DFT results

formula & space group & functional & ΔEf [eV per atom] \\
\hline
ordered Mg0.75Zn0.25Au & P4/mmm & PET-MAD-S 1.6 (machine-learned potential) & -0.51 \\
Sn3Ge2 & R3m & DFT-HSE06 & 0.05 \\